First-principles data

According to PBEsol on HSE06 geometries, the H$_{\mathrm{i}}$-O$_{\mathrm{C}}$ associate in 4H-silicon carbide (4H polytype, charge 0, spin 1/2, on the quasi-cubic site of C, about C1 symmetry, nucleus: C with 4 Si at 1.88 to 1.89 Å, 4.66 Å from the atom with the most spin) (remark: this charge is never the stable one; rough, as it's sensitive to the k-mesh) has an A$_{iso}$(¹³C) of 17.6 MHz and an axial component b of the carbon-13 hyperfine tensor (A∥ = a + 2b) of 1.20 MHz.